amorphous In-Ga-Zn oxide (In:Ga:Zn = 1:1:2), O atom (bonded to 1 Ga and 2 Zn; 2.70 Å from the defect) at an O vacancy (charge 0; the missing O was bonded to 2 Ga and 1 Zn; nearest metals Ga at 1.5 Å, Ga at 1.7 Å, Zn at 2.0 Å, Zn at 3.5 Å and Ga at 3.6 Å) | r2SCAN meta-GGA (remark: not checked against measurements; a learned potential made the glass; with the core hole its sign may differ) | initial-state contribution to the O 1s binding energy shift from the average over O atoms in the defect-free film: -0.58 eV | defect-induced initial-state shift in the O 1s binding energy of the same atom: 0.15 eV
4-layer GaS stack with AbbA BccB AbbA BaaB stacking, stacking notation starts at the bottom, capitals mark anions | rev-vdW-DF2 with spin-orbit coupling (remark: not checked against measurements) | avg. ESP at layer 2 atoms minus avg. ESP at layer 1 atoms (bottom-up numbering): -8.8 mV | avg. ESP at layer 3 atoms minus avg. ESP at layer 2 atoms (bottom-up numbering): 16.8 mV | avg. ESP at layer 4 atoms minus avg. ESP at layer 3 atoms (bottom-up numbering): -7.0 mV
SiO₂/Si(001), added F atom (bonded to 2 Si at 1.68 to 1.77 Å with an angle of 167°; 0.3 Å into the amorphous SiO2 from the interface) at a regular Si-Si bond with added F (charge +1; 0.2 Å into the amorphous SiO2 from the interface) in a stack | HSE06 hybrid DFT (remark: one small model of the interface) | ground-state F partial charge from intrinsic atomic orbitals: -0.45 e
amorphous In-Ga oxide (In:Ga = 1:5), Ga atom (bonded to 5 O; 3.71 Å from the defect) at an O vacancy (charge +2; the missing O was bonded to 1 In and 2 Ga; nearest metals Ga at 2.5 Å, In at 2.7 Å, In at 3.4 Å, Ga at 3.6 Å and Ga at 3.7 Å) | r2SCAN meta-GGA (remark: not checked against measurements; a learned potential made the glass; includes a lasting rearrangement of the glass; without the cell's charged background, about 0.2 eV higher per unit of positive charge; with the core hole its sign may differ) | initial-state contribution to the Ga 1s binding energy shift from the average over Ga atoms in the defect-free film: 0.07 eV | defect-induced initial-state shift in the Ga 1s binding energy of the same atom: -0.41 eV
NbSi₂ (P6₂22), Cu diffusion by exchange with a vacancy, on the Si sublattice, in a pair with one Si vacancy | optB86b-vdW on r2SCAN geometries (remark: not checked against measurements; activation energies built on it missed their lab check) | diffusion barrier along [001]: 0.76 eV | upper bound on the barrier to 3D long-range migration, Em: 0.94 eV | E_saddle,max (solute hops) − E_min (solute–vacancy pair): 0.76 eV
(0001) LaF₃ surface, ligand transfer F* + AlCl(CH3)2 → Cl* + AlF(CH3)2, which hands Cl to a top La atom (originally bonded to 9 F; already with 1 Cl in place of as many F), in-plane supercell area: 1.33 nm2 | RPBE//r2SCAN+rVV10 (remark: r2SCAN+rVV10 missed its lab check on barriers; a higher saddle may lie on the way; a lower path may exist; a more strongly bound state lies off this path; other bonds change too; the ligand ends on another atom; the products lie above the transition state; the saddle covers only part of the step; the saddle may be that of another motion) | overall barrier including desorption (largest rise from any state to a later one): 0.49 eV
beta-Ga₂O₃, Ga-site Mn (Mn(Ga)), Ga(oct) site, charge state 0, spin S = 4/2, [defect] = 1 × 10²⁰ cm⁻³, directional average | PBEsol (partly with r2SCAN force constants) + T-matrix and Boltzmann transport (remark: the same calculation in r2SCAN missed its lab check; leaves out scattering by the defect's spin or reorientation) | lattice thermal conductivity κL at 200 K: 26.4 W m⁻¹ K⁻¹ | lattice thermal conductivity κL at 400 K: 11.8 W m⁻¹ K⁻¹ | lattice thermal conductivity κL at 600 K: 7.66 W m⁻¹ K⁻¹
amorphous In-Ga oxide (In:Ga = 1:2), Ga atom (bonded to 4 O; 3.71 Å from the defect) at an O vacancy holding one H (charge -1; as H on metal; the missing O was bonded to 3 Ga; nearest metals Ga at 1.6 Å, Ga at 2.1 Å, Ga at 2.9 Å, In at 3.1 Å and In at 3.4 Å) | LAK on r2SCAN geometries (remark: such values missed their lab check; a learned potential made the glass; metals trap two of the electrons, and in HSE06 such forms are almost never as stable as charge +1; includes a lasting rearrangement of the glass) | C_Q(⁷¹Ga): -14.8 MHz
the gas-phase ligand exchange TiI4 + GeH4 → TiHI3 + GeH3I | ωB97X-D3(BJ) | ΔS‡(298 K, 1 bar) relative to separated reactants on the singlet surface: -122.9 J/(mol K) | zero-point energy correction to the activation enthalpy from separated reactants (singlet pathway): 1.7 kJ/mol
C replacing O, plus added H, near the interface of an amorphous SiO₂ layer on amorphous InGaZnO₄, at a depth of 2.5 Å in amorphous InGaZnO₄ from interface 2 | HISS (remark: one site in one model; one charge is only metastable; the glass itself may hold the carrier; includes a wider rearrangement of the stack; its depth differs with its charge; the same calculation in HSE06 missed its lab check) | (+1/0) charge transition level above the a-InGaZnO₄ VBM: 3.91 eV
NiAl (Pm-3m), Ni-site Bi (Bi(Ni)), Δμi ≤ 0 and vacancy E_f ≥ 0 as the only bounds on the rich limits, no limits from other compounds | RPBE on r2SCAN geometries (remark: not checked against measurements; may not be converged with the cell's size) | defect formation energy of dissolved Bi, Ni-rich chemical potentials, bulk Bi reference: 5.09 eV | defect formation energy of dissolved Bi, Al-rich chemical potentials, bulk Bi reference: 4.05 eV
non-crystalline Y₂Si₂O₇, reaction Si-O + NH3 → Si-NH2 + H-O of one molecule with one Si-O bond, single typical site, bond length 1.64 Å, target Si coordination: 4 O, leaving O coordination: 2 Si and 1 Y, angles to the bond at O: 101°, 121° | rev-vdW-DF2 on r2SCAN+rVV10 geometries (remark: the same calculation in r2SCAN+rVV10 missed its lab check on reaction energies; a learned potential made the glass; other bonds change too; the search is unsure in glasses with a metal; includes a lasting rearrangement of the glass) | overall reaction energy from the free gas molecule and guest-free glass to the product (negative if downhill): 1.62 eV
Mo3Al (Pm-3n), Si migration by the vacancy mechanism, starting from Si on Mo's site and a vacancy of Mo, whose lowest pair has Si moved to Al's site | optB86b-vdW on r2SCAN geometries (remark: the same calculation in r2SCAN missed its lab check; an upper bound) | diffusion activation energy at constant vacancy concentration: 1.54 eV
β-ZrF4(100) with one added ZrF4 unit, reaction Zr* + 4 F* + 3 CH3OH(g) → ZrF(OCH3)3(g) + 3 HF(g) at the added Zr atom (originally bonded to 6 F), 1.54 nm² cell | rev-vdW-DF2//r2SCAN+rVV10 (remark: r2SCAN+rVV10 missed its lab check on which materials etch) | net reaction energy per atom removed: 2.60 eV
gaseous Co(CO)(NO)(NMe3), name: carbonyl(nitrosyl)(trimethylamine)cobalt | G0W0@ωB97X-D3(BJ)//ωB97X-D3(BJ) (remark: not checked against measurements; spin-contaminated) | IE of occupied level 25, numbered from the top with degenerate levels merged: 17.0 eV | IE of occupied level 26, numbered from the top with degenerate levels merged: 17.4 eV | IE of occupied level 27, numbered from the top with degenerate levels merged: 18.4 eV | IE of occupied level 28, numbered from the top with degenerate levels merged: 19.5 eV | IE of occupied level 29, numbered from the top with degenerate levels merged: 20.9 eV | IE of occupied level 30, numbered from the top with degenerate levels merged: 21.4 eV
Ru (P6₃/mmc), H-N interstitial pair, supercell: 96 sites, separation: 4.72 Å, shared host neighbors: none, Ru neighbors: 6 for H, 6 for N | r2SCAN meta-GGA | change in relaxation volume upon pair formation: 0.0 Å³ | largest shift in position of any host atom: 0.13 Å | net Bader charge of hydrogen: -0.20 e | shortest hydrogen-ruthenium distance: 1.91 Å | net Bader charge of nitrogen: -1.09 e | shortest nitrogen-ruthenium distance: 2.00 Å
single O vacancy in the near-interface region of an amorphous SiO₂/(-201)-oriented β-Ga₂O₃ structure, 3.0 Å into β-Ga₂O₃ from interface 2, site bonded to 4 Ga | TASK (remark: one site in one model; includes a wider rearrangement of the stack; not converged with the cell's size; the same calculation in HSE06 missed its lab check) | ε(+2/0) above the β-Ga₂O₃ valence band maximum: 3.11 eV
AlAs (F-43m), relaxed (111)[11-2] shear, constant hydrostatic P = 4 GPa, stress and strain measured from the pressurized state | HSE06 on r2SCAN geometries (remark: not checked against measurements) | ideal shear strength (estimated at the r2SCAN peak strain): 5.60 GPa
Si, Mn-Au pair (Mnᵢ–Au(Si)), total magnetization (μB): 4 for q = 0, 5 for q = -1 | HSE06 hybrid DFT | ΔQ (0/-1): 1.42 amu^½ Å | peak atomic displacement for the 0/-1 charge-state pair: 0.08 Å
bare β-Si3N4(10-10), etch step ClF3(g) → ClF2 (on 2 N) + F (on 1 Si), with the surface's N-Si and N-Si parted (ClF3 breaking its Cl-F bond), 1.32 nm² cell | rev-vdW-DF2//r2SCAN+rVV10 (remark: not checked against measurements) | ΔE (separated reactants → product): -5.35 eV
Ti₂AlN (P6₃/mmc), vanadium diffusion by exchange with a vacancy, on the Al sublattice, in a pair with one Al vacancy | RPBE on r2SCAN geometries (remark: the same calculation in r2SCAN missed its lab check; an upper bound; diffusion in real samples may be far faster) | equilibrium-vacancy diffusion activation energy with μ_Al set to bulk Al: 3.79 eV
W(CH₂)(CH₃)₅···NH₃ product complex formed by gas-phase abstraction from W(CH₃)₆ by NH₂, doublet spin state | ωB97M-V//ωB97X-D3(BJ) (remark: not checked against measurements) | 298 K enthalpy referenced to the isolated reactants: -85.9 kJ/mol
sinoite (Si₂N₂O), Si-site P (P(Si)), net magnetization 1 μB (q = -2), 0 μB (q = -3), metastable geometry for q = -2 | DD-r2SCAN + one-dimensional multiphonon theory with HSE06 coupling (remark: it has rearranged away from the named sites; one charge is never the lowest (negative U); other routes probably dominate; the repulsion is overstated; such values missed their lab check badly, and real capture can be far faster) | direct multiphonon electron capture cross-section at room temperature, charge state -2: 3.1e-23 cm²
AlN(10-10) surface passivated with one fluorine atom on every top-layer aluminum and one hydrogen atom on every top-layer nitrogen, etch step *Al + *NH2 + HF(g) → *Al-F + NH3(g) (HF turning NH2 into NH3; once the site has reacted with 1 HF), lateral cell size: 0.93 nm² | RPBE//r2SCAN+rVV10 (remark: not checked against measurements) | E_ads = E(surface + reactant) − E(surface) − E(reactant): -0.18 eV | net energy change from isolated reactants to isolated products: -1.22 eV | reaction energy from separated reactants to adsorbed products: -1.70 eV | energy required to desorb the volatile reaction product: 0.48 eV